Computed values

amorphous GeSiO4 on GaN
functional: r²SCAN with hybrid band edges
remark: a learned potential made the glass
valence band offset (hole barrier): 2.987 eV

interface between LaGa2 and 6H-SiC(0001)
functional: DFT (r2SCAN)
interface energy per unit area: 1.83 J/m²

rhombohedral GeTe(11-20) with a β-Ta2N(11-2-1) overlayer
functional: r²SCAN+rVV10
remark: this method failed a lab check: work of separation
work per unit area to separate the interface into two free surfaces: 2.34 J/m²

YSe on SiGe(110)
functional: DFT (r2SCAN)
interface energy per unit area: 0.39 J/m²

2D heterostructure HfSSe/W0.25Mo0.75Te2
functional: HSE06 with r²SCAN's spin-orbit shift
theoretical Eg(Mo0.75W0.25Te2): 1.328 eV
theoretical Eg(HfSSe): 1.411 eV

crystalline MoC on amorphous ZrO2 with 2 O/nm² between them
functional: DFT (r2SCAN)
remark: a learned potential made the glass; this method failed its lab check
Φm,eff: 4.152 eV

interface between Ni2In and H-terminated diamond(111)
functional: r²SCAN with HSE06 band edges
remark: this method failed its lab check
Ec − EF at the interface: 4.73 eV
EF − Ev at the interface: 0.57 eV

crystalline Au3Ir/amorphous Al2O3 gate stack, with 2 O/nm² at the interface
functional: DFT (r2SCAN)
remark: a learned potential made the glass
metal work function after separation from the dielectric: 5.870 eV
W_sep (unrelaxed): 1.464 J/m²